First-principles data

Calculations on Al4 As1 In1 P4 in I-4 with TASK (remark: doubtful) yield an electron effective mass of 0.33 m_e.
Calculations on Fe6 Ga1 Ge1 in P4/mmm with LAK yield a magnetization M of 1.93 μB per atom.
Calculations on Fe4C2AsSe in P-6m2 with MACE-MPA-0 (machine-learned potential) yield a cell volume per atom of 11.2 Å³ per atom.
Calculations on Be7 Mg1 S5 Se3 in P3m1 with DFT (r2SCAN) yield an orientationally averaged effective hole mass (harmonic average) of 0.582 m_e and a 50th-percentile optical transition energy of 7.553 eV.
With PET-OMat-S (machine-learned potential), we obtain for Ba2SnBi5 in I4mm (on the lattice of Ba2AlBi5) a GH of 10.88 GPa, a VRH-averaged elastic modulus E of 29.28 GPa, an elastic tensor component C11 of 70.67 GPa, an elastic tensor component C12 of 38.32 GPa, an elastic tensor component C13 of 13.39 GPa and an elastic tensor component C33 of 38.03 GPa.
Calculations on lithium nitridoferrate(II) in Immm with DFT-PBEsol (remark: doubtful: this method may have relaxed the cell to another structure than the given one) yield a K0 of 47 GPa.
Calculations on Au1 Ge4 Rb3 in Pmmn with DFT (LDA) yield a computed min. direct gap of 1.010 eV.
With rev-vdW-DF2, we obtain for Nb2 S4 Se2 W1 in P3m1 ((0001) in-plane biaxial strain of +4.5%) a computed E_gap of 0.00 eV.
With DFT-PBEsol, we obtain for Cu1 S2 Y1 in P3m1 a computed E_gap of 1.17 eV.
With DFT (LDA), we obtain for C₁₈H₁₆Cl₂N₄Pd in P-1 (remark: doubtful) an electron effective mass of 8.98 m_e.
With DFT (r2SCAN), we obtain for O4 Pb2 Ti1 in I4/mmm (pressurized to 12 GPa) a cell volume per atom of 13.1 Å³ per atom.
Calculations on Li1 S2 Tl1 Zn1 in I-4m2 with DFT-PBEsol yield an elastic tensor component C13 of 25.70 GPa, an elastic tensor component C33 of 56.54 GPa, an elastic tensor component C44 of 10.81 GPa, a longitudinal wave speed cL in a polycrystal of 3.342 km s⁻¹ and a S-wave velocity of the polycrystalline material of 1.744 km s⁻¹.
With DFT (LDA), we obtain for C₄H₆N₂O₄ in P-1 (pressurized to 2 GPa) an electron effective mass of 4.59 m_e.
With SCAN+rVV10, we obtain for Na1 S4 Sn2 Y1 in P2/m an enthalpy of formation of -1.24 eV atom⁻¹.
With MACE-MPA-0 (machine-learned potential), we obtain for Mg2Pb2SSe3 in P3m1 a cell volume per atom of 32.3 Å³ per atom.
Calculations on RbInBiH in P3m1 with DFT (LDA) yield a cell volume per atom of 28.4 Å³ per atom.
Calculations on mercurous iodide in P6₃mc (pressurized to 0.5 GPa) with MACE-MPA-0 (machine-learned potential) (remark: doubtful: it includes the strain energy of another functional's geometry) yield an enthalpy relative to the I4/mmm phase of 235.3 meV per atom.
Calculations on TiRh2Al5 in Cm (+1.6% uniaxial strain along [001], other dimensions held) with hybrid DFT (HSE06) yield a DOS within ~0.2 eV of EF of 0.375 states/eV per atom.
With RS-DDH, we obtain for YScSe2O6F2 in Pm (+1.6% biaxial strain in the (010) plane) a computed min. direct gap of 6.605 eV.
With DFT (r2SCAN), we obtain for Mg1 Ni2 O4 in Cmcm a magnetization M of 0.29 μB per atom.
With rVV10, we obtain for C₂H₈CdI₂N₄Se₂ in P2₁/c (remark: without LO-TO splitting) an ω_max(Γ) of 3461 1/cm.
With DFT-PBEsol, we obtain for ordered Mg₀.₄Zn₀.₆S in Imm2 ([010] axis strained by +1%, remaining dimensions unchanged) an electron effective mass of 0.20 m_e.
Calculations on pyrochlore-type scandium disilicate with HSE06+BSE yield an EB of the lowest-lying direct exciton of 0.792 eV, an EX (lowest bright state) of 5.063 eV and a refractive index at 589 nm including excitonic effects of 2.068. Experimentally, Sc2Si2O7 (thortveitite, C2/m) has a refractive index of 1.756 (single crystal, at 589 nm, least principal value).
With hybrid DFT (HSE06), we obtain for Cd1 Se4 Te1 Zn4 in R3m ((0001) in-plane biaxial strain of +1%) a computed E_gap of 0.75 eV.